gaseous BCl2(dmp) (name: dichloro(3-dimethylaminopropyl)borane) was studied in G0W0@ωB97X-D3(BJ)//ωB97X-D3(BJ) (remark: not checked against measurements), where its BE of occupied level 25 (levels counted from the highest, degeneracies grouped) equals 30.4 eV.
Within HSE, a S–Li defect pair (S(O)–Li(Zn)) in zinc monoxide (charge 0, spin 1/2, about Cs symmetry, nucleus: Zn with 3 O at 1.94 to 1.95 Å and 1 S at 2.28 Å, 2.28 Å from the atom with the most spin, mean of 2 alike) (remark: this charge is never the stable one) is found to have a ⁶⁷Zn quadrupolar coupling constant C_Q of 17.6 MHz, an EFG asymmetry parameter η of 0.46, a ∫(ρ↑ − ρ↓) dV over the atom's Voronoi cell of 0.013 electrons, a s-orbital spin population in the atom's PAW sphere of -0.003 electrons, a l = 1 component of the spin population in the atom's PAW sphere of -0.001 electrons and an integrated d spin density inside the atomic PAW sphere of 0.013 electrons.
Within binary-encounter-Bethe (BEB) theory on Hartree-Fock orbitals with an ωB97M-V threshold, gaseous Ba(OH)2 (name: dihydroxobarium) (remark: this method missed its lab check; too low, as an outer core shell is left out) is found to have a maximum total electron ionization cross section σ_max of 8.21 Å².
An O atom (bonded to 3 In and 1 Ga at 1.87 to 2.43 Å) in a-InGaO (In:Ga = 2:1) (quenched, defect-free, sample ID 3) was studied in r²SCAN (remark: such values missed their lab check; a learned potential made the glass), where its ¹⁷O QCC (C_Q) equals 3.52 MHz and its EFG asymmetry parameter η equals 0.28.
An ordered monolayer of the phosphonic acid C6H7O3P (R-PO(OH)2 → RPO3H* + ½ H2, R = phenyl) on bare RuAl(110) (3.19 molecules per nm², 2 per cell) was studied in BEEF-vdW on rev-vdW-DF2 geometries (remark: not checked against measurements; r2SCAN+rVV10's magnetism here may be an artefact; a ring has leant over, and binds through its carbons), where its per-molecule reaction energy ΔE_r (from the uncoated surface and gaseous reactant, ΔE_r < 0 favorable) equals -1.50 eV.
the reaction Ni(tmeda)Cl2* → Ni(CH3N(CH3)CH2CHN(CH3)CH3)Cl2* + H* on Al/Ni-terminated NiAl(110) precovered with 11.0 H per nm² (1.64 nm² cell, tmeda: tetramethylethylenediamine) was studied in harmonic transition-state theory on RPBE//rev-vdW-DF2 (remark: the surface itself rearranges; may be too fast, as any rise to the separated fragments isn't counted; may be bound too weakly, as this method favours another spin), where its base-10 logarithm of the forward reaction rate constant in s⁻¹ at 200 °C equals -17.6, its base-10 logarithm of the forward reaction rate constant in s⁻¹ at 300 °C equals -12.3, its base-10 logarithm of the forward reaction rate constant in s⁻¹ at 400 °C equals -8.6 and its log10 of the probability of reaction per impinging gas molecule at 300 °C, provided the layer does not block it equals -28.7.
Within HSE, B on Si's site next to O on N's site in Si2N2O (Cmc21) (charge +1, spin 1/2, about C1 symmetry, nucleus: O with 1 B at 1.35 Å and 1 Si at 1.66 Å, 2.47 Å from the atom with the most spin) is found to have a l = 1 component of the spin population in the atom's PAW sphere of 0.029 electrons.
Within r2SCAN+rVV10, a loss peak (mostly the P-H stretch of PH bonded to Ga, In and P) in the infrared difference spectrum (after less before, reacting groups only, field normal to the surface, 20 cm-1 line width) of the step Zn(CH3)2(g) + H* → ZnCH3* + CH4(g) (at a surface P atom; with one H on each dimer) on H-covered In0.5Ga0.5P(001)-2×2 (1.3 nm² cell) (remark: not checked against measurements; the product may have lower forms) is found to have an equivalent single-line IR intensity of the bleach (peak-height basis, per cell) of 1.8 km/mol.
Within LAK on r2SCAN geometries, an O atom (bonded to 3 Ga; 1.94 Å from the defect) at interstitial H (charge +1; as a hydroxyl; nearest metals Ga at 2.4 Å, Ga at 2.6 Å, In at 2.7 Å, Ga at 2.8 Å and Ga at 3.0 Å) in amorphous In-Ga-Zn oxide (In:Ga:Zn = 2:3:1) (remark: such values missed their lab check; a learned potential made the glass) is found to have a ¹⁷O QCC (C_Q) of 4.34 MHz.
Within HSE, a H–Ca defect pair (H(i)–Ca(Hf)) in monoclinic hafnium dioxide (total spin moment of 0 μB in the +1 charge state and 1 μB in the 0 charge state, with a metastable structure in the 0 charge state) (remark: one charge is never the lowest (negative U)) is found to have a trap level E_t − E_v (0/+1) of 1.19 eV and a trap depth E_c − E_t (0/+1) of 4.53 eV.
Within rev-vdW-DF2, the band of the antisymmetric Si-C stretch of CH3 bonded to Si (mixed with the rock of CH3 bonded to Si; one mode per cell) at the reacting site after the step O-H* + SiMe3(NMe2) → O-SiMe3* + HNMe2 on OH-terminated α-Al2O3(1-102) with 4.1 terminal OH nm⁻² and 4.1 bridging OH nm⁻² (simulation cell of 1.2 nm²) (remark: such values missed their lab check in r2SCAN+rVV10; the product may have lower forms) is found to have a harmonic vibrational frequency of 671 1/cm.
Within r2SCAN+rVV10, polar orthorhombic ZrO2 (space group Pca2₁) ((011) film, -2% biaxial strain, homogeneous switching with exchange of the polar and spacer layers) (remark: not checked against measurements) is found to have a ferroelectric switching energy barrier of 35.7 meV per formula unit, a half of the polarisation reversal 2P_s along the c-axis of 57.9 μC/cm2 and a spontaneous polarisation normal to the film surface, P_s,⊥ of 41.7 μC/cm2.
Sn on In's site next to Zn on In's site in bixbyite In2O3 (Ia-3) (charge +1, spin 1/2, on the In site with 6 O at a mean 2.19 Å and the In site with 6 O at a mean 2.19 Å, about C1 symmetry, nucleus: Sn with 6 O at 2.06 to 2.14 Å, part of the defect, 5.67 Å from the atom with the most spin) was studied in DD-PBE0 on HSE06 geometries (remark: a lower, rearranged state exists; the isotropic part lacks core polarization), where its ¹¹⁹Sn isotropic hyperfine parameter equals 1.72 MHz and its axial component b of the tin-119 hyperfine tensor (A∥ = A_iso + 2b) equals -0.15 MHz.
An ordered alloy with N on 1 of 16 Si sites in Si (Fd-3m) (neutral Si15N cell of symmetry R3m, in shear on (111) along [11-2], other stresses relaxed) was studied in GGA-PBEsol (remark: the cell distorts with no load, and only one orientation of that was followed), where its true stress in shear at 1.4% strain equals 0.55 GPa, its true stress in shear at 3.5% strain equals 1.31 GPa, its true stress in shear at 7% strain equals 2.42 GPa, its true stress in shear at 8.8% strain equals 2.88 GPa, its true stress in shear at 10.5% strain equals 3.26 GPa and its true stress in shear at 11.4% strain equals 3.41 GPa.
Within GGA-PBEsol, an NbOI2-type monolayer of TaOF2 (relaxed from a polar start) (remark: not checked against measurements; it has no polar well) is found to have a lattice parameter along the M–O–M chain direction of 3.833 angstrom, a lattice parameter along the halogen-bridged axis of 5.855 angstrom, a thickness t between the top and bottom planes of atoms of 3.17 angstrom and a metal dimerization, long minus short metal-metal distance across the halogen bridges of 0.501 angstrom.
CH2CHCHCH2 on Ir(100) was studied in RPBE//rev-vdW-DF2 (remark: the same calculation in rev-vdW-DF2 missed its lab check), where its surface binding energy of the adsorbate, E_b (negative if bound) equals -1.73 eV and its formation energy relative to CH4(g) and H2(g) equals 3.34 eV.
Within optB88-vdW//rev-vdW-DF2, the reaction SiHI3* → SiHI2* + I* on Ni-terminated δ-Ni2Si(100) (axes b < a < c) precovered with 2.9 PF3 per nm² (1.05 nm² cell) (remark: not checked against measurements; the layer rearranges into a higher form than its reference, and a lower one may exist; an adsorbate has partly split; an adsorbed state may be short-lived) is found to have a reaction energy with each species adsorbed separately of -0.95 eV.
the reaction Ti(cyclo[CCHCHCHCH])(Cp)* → Ti(Cp)* + cyclo[CCHCHCHCH]* on Si/Ti-terminated C54-TiSi2(131) (axes a < b < c) was studied in harmonic transition-state theory on rev-vdW-DF2 (remark: this method missed its lab check on barriers; the saddle has no imaginary mode on a rigid slab), where its common logarithm of the rate constant of the back reaction in s⁻¹ per site, at 300 °C and unit coverages equals 7.4.
layered hexagonal (held flat) ZnS with Ca on 16.7% of the cation sites (stress-free, one quasi-random Zn40Ca8S48 cell) was studied in r²SCAN (remark: not checked against measurements), where its a equals 4.065 angstrom and its c-axis lattice parameter equals 5.887 angstrom.
The reaction HF(g) → HF(surface, split or whole) on initially bare diamond(100), with symmetric dimers (2×1), after adsorbing 15.8 HF per nm² (cell area 1.01 nm²) was studied in HSE06//r2SCAN+rVV10 (remark: r2SCAN+rVV10 missed its lab check on metals; r2SCAN+rVV10's magnetism here may be an artefact), where its average reaction energy from zero to this coverage equals -1.72 eV and its interval-averaged reaction energy (coverage from 11.9/nm² to the current coverage) equals -0.32 eV.
Within CCSD(T)//ωB97X-D3(BJ), loss of neutral SiCl3 on electron ionization of gaseous SiCl3(OAc) to leave a rearranged OAc⁺ cation and 2 free electrons (remark: not checked against measurements) is found to have a thermodynamic threshold energy at 0 K of 12.75 eV.
An O atom (neighbours In at 2.07 Å (which has 5 O), In at 2.18 Å (6 O), In at 2.18 Å (6 O); 1.93 Å from the defect) at an O vacancy (charge +2; the missing O was bonded to 4 In; nearest metals In at 2.1 Å, In at 2.2 Å, In at 2.5 Å, In at 2.7 Å and In at 3.0 Å) in amorphous In-Ga-Zn-O (In:Ga:Zn = 10:1:1) (1 eV broadening, energies calibrated against the measured ZnO peak) was studied in LAK with a full core hole on r2SCAN geometries (remark: not checked against measurements; a learned potential made the glass; includes a lasting rearrangement of the glass), where its O K-edge absorption intensity at the top of peak 1 of 4 (as a cross section) equals 1.12 Mb, its oxygen K-edge photoabsorption cross section at peak 2 of 4 equals 0.54 Mb, its absolute height of the 3rd of 4 oxygen K-edge absorption peaks equals 0.60 Mb and its σ_abs at the 4th of 4 O K-edge maxima equals 0.43 Mb.
An O atom (bonded to 1 In, 1 Ga and 1 Zn; 3.82 Å from the defect) at interstitial H (charge +1; as a hydroxyl; nearest metals In at 2.4 Å, In at 2.6 Å, Ga at 3.0 Å, In at 3.1 Å and In at 3.3 Å) in amorphous In-Ga-Zn-O (In:Ga:Zn = 3:2:1) was studied in r²SCAN (remark: not checked against measurements; a learned potential made the glass; without the cell's charged background, about 0.2 eV higher per unit of positive charge; with the core hole its sign may differ), where its initial-state O 1s binding energy relative to the average for oxygen in the defect-free film equals 0.02 eV and its O 1s binding energy shift without final-state effects, relative to the same atom in the absence of the defect equals 0.02 eV.
Within r²SCAN, polar orthorhombic (Pca21) ZrO2 with La on 6.25% of the cation sites and Nb on 6.25% of the cation sites ((001) film, -2% biaxial strain, Zr28La2Nb2O64 SQS cell, homogeneous polarization switching with polar and spacer layers interchanged) (remark: the same calculation in r2SCAN+rVV10 missed its lab check; real films switch at far lower fields) is found to have an intrinsic E_c from the steepest slope of the path (forward) of 7.4 MV/cm and an intrinsic coercive field from the maximum slope of the switching path, backward of 8.4 MV/cm.
Within DD-RSH-CAM, Ba incorporated on the Ga sublattice in gallium(III) antimonide (remark: an unsure finite-size correction; not converged with the cell's size; a charge may not be stable; unreliable, as a larger cell changes the relaxation energy greatly; this method missed its lab check on levels) is found to have a reorganisation energy λ for electron capture by a centre of charge 0 of 0.31 eV and a ⟨ħω⟩ (e⁻ capture, initial q = 0) of 13 meV.
Within r2SCAN+rVV10, the short-circuited Pd/PbZr0.5Ti0.5O3/Pd heterostructure (tetragonal P4mm film, all layers (001)-oriented) (17 cation layers thick, (Zr,Ti)O2-terminated, ordered alloy, fcc Pd electrodes strained to the film, abrupt single-domain model) (remark: not checked against measurements; sensitive to spin) is found to have an E_⊥ in the film (normal to the film plane, negative if opposing P) of -3.5 MV/cm.
an individual tantalum atom adsorbed on the (100) surface of copper under an equibiaxial compressive strain of 3% was studied in GGA-PBEsol (remark: not checked against measurements; functionals disagree on its spin), where its hopping barrier along the easiest diffusion direction equals 0.775 eV and its E_exch, barrier for swapping with a top-layer atom equals 0.671 eV.
Within r2SCAN on HSE06 geometries, a Zr–Zn defect pair (Zr(Ga)–Zn(Ga)) in monoclinic gallia (charge +1, spin 1/2, on the Ga site with 4 O at a mean 1.84 Å and the Ga site with 6 O at a mean 2.00 Å, about C1 symmetry, nucleus: Ga with 4 O at 1.81 to 1.90 Å, 1.9 Å from the atom with the most spin) (remark: the isotropic part lacks core polarization; in a test radical the isotropic part was over 25% off the all-electron value) is found to have a ⁶⁹Ga isotropic hyperfine coupling of -62.1 MHz and a b(⁶⁹Ga) (axial hf term, A∥ = a + 2b) of -1.13 MHz.
Within r2SCAN+rVV10, the band of the bend of NH bonded to two Si (the lower in wavenumber of 2 such; one mode per cell) at the reacting site before the step N-H* + Hf(NMe2)4 → N-Hf(NMe2)3* + HNMe2 on β-Si3N4(0001) (NH2: 6.0 nm⁻², NH: 6.0 nm⁻²) (simulation cell of 1.5 nm²) (remark: not checked against measurements) is found to have an I_IR per cell (E ⊥ surface) of 0.1 km/mol.
polar orthorhombic (Pca21) ZrO2 with Mg on 6.25% of the cation sites and W on 6.25% of the cation sites (zero stress, single Zr28Mg2W2O64 SQS, single domain, axis 1 ∥ long axis, axis 3 ∥ P (fluorite reference)) was studied in r2SCAN+rVV10 (remark: not checked against measurements), where its piezoelectric coefficient d33 equals -2.8 pm/V, its piezoelectric coefficient d31 equals -5.2 pm/V, its piezoelectric coefficient d32 equals -2.7 pm/V, its piezoelectric coefficient d15 equals -4.2 pm/V, its piezoelectric coefficient d24 equals 9.0 pm/V and its d33,f piezo coefficient of a clamped thin film (c-axis direction) equals -5.00 pm/V.
Within HISS, O vacancy with added N near the amorphous SiO2/amorphous InGaZnO4 interface (at a depth of 6.3 Å in amorphous InGaZnO4 from interface 2) (remark: one site in one model; an unsure charge correction; a lower structure may be missing; includes a wider rearrangement of the stack; its depth differs with its charge; not checked against measurements) is found to have a dissociation energy for release of a free N atom, E_F = E_VBM of a-InGaZnO4 of 9.30 eV and an energy gain on capture of a free N atom (positive if bound), Fermi level at the centre of the a-InGaZnO4 gap of 3.97 eV.
Within LAK on r2SCAN geometries, an In atom (with a share of the trapped electrons; neighbours O at 2.09, 2.15, 2.16 and 2.45 Å; nearest metal Ga at 2.54 Å; 2.69 Å from the defect) at an O vacancy holding one H (charge -1; as H on metal; the missing O was bonded to 3 In and 1 Ga; nearest metals Ga at 1.8 Å, In at 2.2 Å, In at 2.4 Å, In at 2.7 Å and Ga at 2.8 Å) in amorphous In-Ga oxide (In:Ga = 1:2) (remark: such values missed their lab check, which had only other elements; a learned potential made the glass; metals trap two of the electrons, and in HSE06 such forms are almost never as stable as charge +1; includes a lasting rearrangement of the glass) is found to have a C_Q(¹¹⁵In) of -496 MHz and an EFG asymmetry parameter η of 0.23.